DFT results

With r²SCAN+rVV10, we obtain for amorphous 66.7SiO2·16.7B2O3·16.7Na2O (remark: a learned potential made the glass; the cells have voids) an optical dielectric constant of 2.17 and a static dielectric constant κ of 5.11.
Calculations on amorphous 62.5Al2O3·16.7HfO2·16.7ZrO2·4.2La2O3 with r²SCAN+rVV10 (remark: a learned potential made the glass) yield an optical dielectric constant of 3.27 and a static dielectric constant κ of 11.5.
Calculations on amorphous 37.9In2O3·62.1ZnO with r²SCAN+rVV10 (remark: a learned potential made the glass) yield an optical dielectric constant of 4.53 and a static dielectric constant κ of 15.0.
Calculations on amorphous Ge26Se52Te22 with r²SCAN+rVV10 (remark: a learned potential made the glass) yield an optical dielectric constant of 7.60 and a static dielectric constant κ of 10.8.
Calculations on a-In8As20Te26Se46 with r²SCAN+rVV10 (remark: a learned potential made the glass) yield an optical dielectric constant of 10.8 and a static dielectric constant κ of 20.1.
With r²SCAN+rVV10, we obtain for amorphous 65.8SnO2·20.8In2O3·13.4Al2O3 (remark: a learned potential made the glass) an optical dielectric constant of 4.09 and a static dielectric constant κ of 14.4.
Calculations on amorphous 60.7Bi2O3·17.9Nb2O5·21.4TiO2 with r²SCAN+rVV10 (remark: a learned potential made the glass) yield an optical dielectric constant of 5.14 and a static dielectric constant κ of 32.1.
Calculations on amorphous Al67Si16Ba12Sr5 oxide with r²SCAN+rVV10 (remark: a learned potential made the glass) yield an optical dielectric constant of 2.71 and a static dielectric constant κ of 8.76.
With r²SCAN+rVV10, we obtain for amorphous Zr41Hf37Ge22 oxide (remark: a learned potential made the glass) an optical dielectric constant of 4.21 and a static dielectric constant κ of 18.6.
With r²SCAN+rVV10, we obtain for a-Al0.37Si0.33B0.3O1.13N0.357 (remark: a learned potential made the glass) an optical dielectric constant of 2.77 and a static dielectric constant κ of 6.20.
With r²SCAN+rVV10, we obtain for a-Si0.54Y0.4B0.06O0.979N0.527 (remark: a learned potential made the glass) an optical dielectric constant of 3.56 and a static dielectric constant κ of 12.0.
Calculations on amorphous 75ZnO·25In2O3 with r²SCAN+rVV10 (remark: a learned potential made the glass) yield an optical dielectric constant of 4.50 and a static dielectric constant κ of 14.6.
With r²SCAN+rVV10, we obtain for an amorphous solid of 12.1% Na2O, 13.5% K2O, 15.9% BaO, 4.3% Al2O3, 54.2% P2O5 by moles (remark: a learned potential made the glass) an optical dielectric constant of 2.34 and a static dielectric constant κ of 6.57.
Calculations on amorphous 24.2Al2O3·38.5SiO2·26.1HfO2·11.2ZrO2 with r²SCAN+rVV10 (remark: a learned potential made the glass) yield an optical dielectric constant of 3.15 and a static dielectric constant κ of 9.61.
With r²SCAN+rVV10, we obtain for a-Ge30As39Se31 (remark: a learned potential made the glass) an optical dielectric constant of 11.8 and a static dielectric constant κ of 18.2.
With r²SCAN+rVV10, we obtain for amorphous 53SiO2·31MgO·16SrO (remark: a learned potential made the glass) an optical dielectric constant of 2.54 and a static dielectric constant κ of 7.22.
Calculations on amorphous 46.8SnO2·31.9ZnO·14.9SiO2·6.4In2O3 with r²SCAN+rVV10 (remark: a learned potential made the glass) yield an optical dielectric constant of 3.92 and a static dielectric constant κ of 13.3.
With r²SCAN+rVV10, we obtain for amorphous 87SiO2·13Al2O3 (remark: a learned potential made the glass; the cells have voids) an optical dielectric constant of 2.21 and a static dielectric constant κ of 4.30.
With r²SCAN+rVV10, we obtain for amorphous 33.3Ga2O3·40SiO2·26.7WO3 (remark: a learned potential made the glass) an optical dielectric constant of 2.87 and a static dielectric constant κ of 7.50.
Calculations on a-Li20Ta20O60 with r²SCAN+rVV10 (remark: a learned potential made the glass) yield an optical dielectric constant of 3.70 and a static dielectric constant κ of 16.6.
Calculations on amorphous 89Ta2O5·11Y2O3 with r²SCAN+rVV10 (remark: a learned potential made the glass) yield an optical dielectric constant of 4.27 and a static dielectric constant κ of 19.2.
With r²SCAN+rVV10, we obtain for amorphous 29.9Ta2O5·40.3TiO2·29.9PbO (remark: a learned potential made the glass) an optical dielectric constant of 4.61 and a static dielectric constant κ of 23.4.
Calculations on a-La0.5Lu0.5O1.225N0.183 with r²SCAN+rVV10 (remark: a learned potential made the glass) yield an optical dielectric constant of 4.52 and a static dielectric constant κ of 21.7.
With r²SCAN+rVV10, we obtain for amorphous In56Sn37Ge7 oxide (remark: a learned potential made the glass) an optical dielectric constant of 4.34 and a static dielectric constant κ of 14.8.
Calculations on amorphous Sn53Ga38Zn9 oxide with r²SCAN+rVV10 (remark: a learned potential made the glass) yield an optical dielectric constant of 4.15 and a static dielectric constant κ of 13.6.
With r²SCAN+rVV10, we obtain for non-crystalline Hf–Si–O–N (32.3 at.% Hf, 2.8 at.% Si, 54.5 at.% O and 10.4 at.% N) (remark: a learned potential made the glass) an optical dielectric constant of 4.72 and a static dielectric constant κ of 22.1.
With r²SCAN+rVV10, we obtain for amorphous 74.2ZnO·18.3WO3·7.5Ga2O3 (remark: a learned potential made the glass) an optical dielectric constant of 3.91 and a static dielectric constant κ of 12.7.
Calculations on amorphous Ge40As26Se34 with r²SCAN+rVV10 (remark: a learned potential made the glass) yield an optical dielectric constant of 13.8 and a static dielectric constant κ of 20.7.
Calculations on a-Hf0.55Sc0.25Al0.2O0.71N0.71 with r²SCAN+rVV10 (remark: a learned potential made the glass) yield an optical dielectric constant of 5.39 and a static dielectric constant κ of 22.3.
Calculations on a-Al0.89Si0.11O0.745N0.54 with r²SCAN+rVV10 (remark: a learned potential made the glass) yield an optical dielectric constant of 3.39 and a static dielectric constant κ of 9.43.
With r²SCAN+rVV10, we obtain for amorphous Si74Mg18La8 oxynitride with 27% N (remark: a learned potential made the glass) an optical dielectric constant of 2.98 and a static dielectric constant κ of 8.11.
Calculations on a-Ge31Se33S36 with r²SCAN+rVV10 (remark: a learned potential made the glass) yield an optical dielectric constant of 4.98 and a static dielectric constant κ of 6.76.